compound & space group & case & functional & remark & maximum zone-center phonon frequency (no LO-TO splitting) [cm⁻¹] \\
\hline
Pd1 Te2 & #164 & - & PBEsol & without LO-TO splitting & 180 \\
GaAlN2 & P3m1 & on the lattice of InAlN2 & PBE & without LO-TO splitting & 549 \\
O5 Ta2 & #59 & - & PBEsol & without LO-TO splitting & 996 \\
Ge1 Mg1 N2 & #156 & - & r2SCAN & without LO-TO splitting & 834 \\
Al1 Ga1 In2 Se6 & #187 & - & PBEsol & without LO-TO splitting & 353 \\
S1 Se1 Te2 Zn4 & #156 & - & MACE-MPA-0 (machine-learned potential) & without LO-TO splitting & 276 \\
ordered W0.5Mo0.5N & #164 & - & PET-OMat-S (machine-learned potential) & without LO-TO splitting & 571 \\
AlCu & P-6m2 & +2% uniaxial strain along [1-100] & PBEsol & without LO-TO splitting & 333 \\
A15 Zr3Sn & Pm-3n & - & PBEsol & without LO-TO splitting & 230 \\
Al1 In3 P2 Sb2 & #38 & - & PET-OMat-S+D3(BJ) (machine-learned potential) & without LO-TO splitting & 363 \\
NiTiSb & F-43m & on the lattice of NiMnSb & PBEsol & without LO-TO splitting & 242 \\
Cr3 Mo4 N8 Ti1 & #156 & - & MACE-MPA-0 (machine-learned potential) & without LO-TO splitting & 614 \\
NbWMoSi6 & I4mm & - & PET-OMat-S (machine-learned potential) & without LO-TO splitting & 416 \\
LiSbO2 & P4mm & - & vdW-DF-cx & doubtful: it relaxed to a cell whose proportions differ from the given one's by over 8%; without LO-TO splitting & 533 \\
Mo1 S2 & - & ultrathin sheet, -1.2% equibiaxial in-plane strain & MACE-MPA-0 (machine-learned potential) & without LO-TO splitting & 463 \\
hcp Li & P63/mmc & -1% uniaxial strain along [11-20] & PET-MAD-S 1.6 (machine-learned potential) & without LO-TO splitting & 304 \\
ordered Ge0.75Si0.25 & #115 & [100] axis strained uniaxially by +1.5% & PET-OMat-S (machine-learned potential) & without LO-TO splitting & 379 \\
GaAlNP & R3m & at 10 GPa & PBEsol+D3(BJ) & without LO-TO splitting & 584 \\
SnPtS2Se2 & Pm & - & PET-OMat-S+D3(BJ) (machine-learned potential) & without LO-TO splitting & 310 \\
C2 Si1 Zr1 & #186 & - & PET-MAD-S 1.6 (machine-learned potential) & without LO-TO splitting & 865 \\
MoTe2 & - & sheet, +1.6% uniaxial strain in its plane, at right angles to a shortest lattice vector & CHGNet 0.3.0+D3(BJ) (machine-learned potential) & without LO-TO splitting & 251 \\
N3 Nb1 Ta2 & #155 & - & r2SCAN & doubtful: differences from other cells or methods may come from unequal k-meshes, smearings or other settings; without LO-TO splitting & 589 \\
S1 Se1 Ti1 & - & ultrathin sheet, in the HfSSe lattice & LDA & without LO-TO splitting & 311 \\
ordered Ge0.25Si0.75O2 & #47 & shear strain of +2.25% between the [001] and [100] directions & SevenNet-l3i5 (machine-learned potential) & without LO-TO splitting & 902 \\